| Compound | Case | Method | Remark | Maximum recoil energy of any O target atom [eV] | Maximum recoil energy of any Hf target atom [eV] | Maximum recoil energy of any F target atom [eV] |
|---|---|---|---|---|---|---|
| fluorinated monoclinic HfO2(-111), with 18.3 F per nm² | one impact of a neutral 15 eV Ar atom, incident along the normal, aimed at a point 0.1 Å from the highest Hf atom, on a line that passes 0.54 Å from F 1.8 Å above the top and 0.10 Å from Hf at the top, slab at 0 K | r2SCAN molecular dynamics | the total energy wasn't well conserved; one trajectory, not a mean | 0.37 | 0.73 | 8.23 |